formula  symmetry  system  theory  volume [Å³/atom]
Al3N7Sc2Y2  R-3m, rhombohedral  -  DFT-PBE  11.1
GaInN2  P-4m2, tetragonal  at p = 1.5 GPa  r2SCAN+rVV10  13.1